Calculated properties

Q: What does LAK ΔSCF on r2SCAN geometries give for an In atom (with a share of the trapped electrons; neighbours O at 2.16, 2.19, 2.25 and 2.35 Å; nearest metal Zn at 2.81 Å; 1.76 Å from the defect) at an O vacancy (charge 0; the missing O was bonded to 2 In and 2 Zn; nearest metals Zn at 1.4 Å, In at 1.8 Å, Zn at 1.9 Å, In at 2.5 Å and In at 3.5 Å) in amorphous InGaZnO_x (In/Ga/Zn molar ratio 2/1/3) (remark: not checked against measurements; a learned potential made the glass)?
A: The core-electron binding energy shift ΔCEBE of In 3d from the In mean in the defect-free film is 0.03 eV.

Task: estimate the r2SCAN ΔSCF result for an In atom (neighbours O at 2.05, 2.09, 2.14, 2.18, 2.23 and 2.26 Å; nearest metal In at 3.06 Å; 2.78 Å from the defect) at interstitial H (charge +1; as a hydroxyl; nearest metals Zn at 2.5 Å, In at 2.7 Å, In at 2.8 Å, In at 2.8 Å and In at 3.4 Å) in amorphous InGaZnO_x (In/Ga/Zn molar ratio 10/1/1) (remark: not checked against measurements; a learned potential made the glass; without the cell's charged background, about 0.2 eV higher per unit of positive charge).
Answer: core-electron binding energy shift ΔCEBE of In 3d from the In mean in the defect-free film -0.34 eV

Task: estimate the r2SCAN ΔSCF result for an In atom (neighbours O at 2.06, 2.17, 2.17, 2.22 and 2.23 Å; H at 1.92 Å; nearest metal In at 2.97 Å; 1.92 Å from the defect) at interstitial H (charge -1; as H on metal; nearest metals In at 1.9 Å, In at 2.0 Å, In at 2.2 Å, In at 3.0 Å and Zn at 3.3 Å) in amorphous In-Zn mixed oxide with a molar In-to-Zn ratio of 2:1 (remark: not checked against measurements; a learned potential made the glass; usually not the lowest form at this charge; includes a lasting rearrangement of the glass; without the cell's charged background, about 0.2 eV higher per unit of positive charge).
Answer: core-electron binding energy shift ΔCEBE of In 3d from the In mean in the defect-free film -0.04 eV

Task: estimate the r2SCAN ΔSCF result for an In atom (with a share of the trapped electrons; neighbours O at 2.16, 2.20, 2.21 and 2.39 Å; nearest metal Zn at 2.83 Å; 1.82 Å from the defect) at an O vacancy with one H 2.4 Å away (charge -1; as H on metal; the missing O was bonded to 2 In and 2 Zn; the metals nearest to the vacant site are In at 1.8 Å, Zn at 2.2 Å, In at 2.4 Å, Zn at 2.4 Å and Zn at 3.5 Å) in amorphous In-Zn mixed oxide with a molar In-to-Zn ratio of 1:2 (remark: not checked against measurements; a learned potential made the glass; it may ionize in a larger cell; metals trap two of the electrons, and in HSE06 such forms are almost never as stable as charge +1; without the cell's charged background, about 0.2 eV higher per unit of positive charge).
Answer: core-electron binding energy shift ΔCEBE of In 3d from the In mean in the defect-free film -0.76 eV

Q: What does HSE06 ΔSCF on r2SCAN geometries give for an In atom (neighbours O at 2.02, 2.06, 2.07 and 2.08 Å; nearest metal Ga at 3.32 Å) in amorphous In-Ga-Zn oxide (In:Ga:Zn = 1:4:1) (defect-free, quenched sample 6) (remark: not checked against measurements; a learned potential made the glass)?
A: The core-electron binding energy shift ΔCEBE of In 3d from the In mean in the defect-free film is 0.25 eV.

Q: What does LAK ΔSCF on r2SCAN geometries give for an In atom (neighbours O at 2.05, 2.12, 2.14, 2.17, 2.23 and 2.63 Å; nearest metal In at 3.13 Å; 2.89 Å from the defect) at interstitial H (charge +1; as a hydroxyl; nearest metals In at 2.3 Å, In at 2.6 Å, In at 2.7 Å, In at 2.9 Å and In at 3.3 Å) in amorphous InGaZnO_x (In/Ga/Zn molar ratio 3/1/1) (remark: not checked against measurements; a learned potential made the glass; includes a lasting rearrangement of the glass; without the cell's charged background, about 0.2 eV higher per unit of positive charge)?
A: The core-electron binding energy shift ΔCEBE of In 3d from the In mean in the defect-free film is -0.40 eV.

Task: estimate the PBEsol ΔSCF on HSE06 geometries result for an In atom (bonded to 4 O at 2.08 to 2.14 Å and 1 Cl at 2.57 Å; bonded to the added Cl; 0.6 Å into the amorphous InGaZnO4 from the interface) at an O vacancy with added Cl (charge +1; 1.5 Å into the amorphous InGaZnO4 from the interface) in a stack of amorphous SiO2/amorphous InGaZnO4 heterostructure (remark: atoms' shifts narrowly missed their lab check; one small model of the interface; a final state kept from drawing electrons into an empty level).
Answer: EB(In 3d, with defect) − EB(In 3d, same atom without defect) 0.74 eV, In 3d chemical shift due to initial-state effects, relative to the same atom in the defect-free system 0.84 eV and final-state contribution to the In 3d core-level shift relative to the same atom without the defect -0.10 eV

Task: estimate the r2SCAN ΔSCF result for an In atom (neighbours O at 2.11, 2.15, 2.17, 2.28 and 2.31 Å; H at 1.77 Å; nearest metal Ga at 3.04 Å; 1.77 Å from the defect) at interstitial H (charge -1; as H on metal; nearest metals In at 1.8 Å, In at 2.1 Å, Ga at 2.7 Å, In at 3.2 Å and Ga at 3.4 Å) in amorphous In-Ga mixed oxide with a molar In-to-Ga ratio of 1:1 (remark: not checked against measurements; a learned potential made the glass; usually not the lowest form at this charge; includes a lasting rearrangement of the glass; without the cell's charged background, about 0.2 eV higher per unit of positive charge).
Answer: core-electron binding energy shift ΔCEBE of In 3d from the In mean in the defect-free film -0.44 eV